Simulation summary

[r2SCAN meta-GGA] Ca2IrPdZn (Imm2, no. 44): mean atomic volume = 20.7 Å³/atom
[HSE06 hybrid DFT] NaLiTeF6 (P312, no. 149): calculated bandgap energy = 4.88 eV
[vdW-DF2] ZrI2Cl (Amm2), Br substituting for I (site 2 of 3), 1 in 16: energy of substitution = -0.53 eV
[GGA-PBEsol] Ac2NOCl (P3m1, no. 156), neutral nitrogen interstitial (N_{i}), supercell of 30 atoms: M_tot per cell = 1 Bohr magnetons, largest on-site spin moment = 0.226 Bohr magnetons